Calculated properties

formula, space group, theory, permittivity at 633 nm (ε1), permittivity at 633 nm (ε2)
Zr-Zn-Bi compound Zr6ZnBi, No. 200, DFT (r2SCAN), -7.0, 22